Calculated properties

Compound & Symmetry & System & Functional & Result \\
\hline
LuTeF & P-1, triclinic & cell parameters taken from InTeF & rev-vdW-DF2 & average nearest-neighbour interatomic distance 2.410 Å; average distance from the Lu site to its first coordination shell 2.142 Å \\
HfZr2N & Cmc21, orthorhombic & ε_biax = -4.5% in the (010) plane, all other strains zero & r²SCAN & average nearest-neighbour interatomic distance 2.194 Å; minimum first-shell coordination distance d_min of N 2.146 Å; maximum first-shell bond length around nitrogen 2.301 Å \\
KHBr2 & I4/mcm, tetragonal & sheared by +4.5% between the [001] and [100] axes & HSE06 & average nearest-neighbour interatomic distance 2.129 Å; minimum first-shell coordination distance d_min of K 3.424 Å; maximum first-shell bond length around potassium 3.550 Å \\
TiIrCuIn & F-43m, cubic & ε_biax = +1.6% in the (111) plane, all other strains zero & r²SCAN & average nearest-neighbour interatomic distance 2.709 Å; minimum first-shell coordination distance d_min of Cu 2.718 Å; maximum first-shell bond length around copper 2.763 Å \\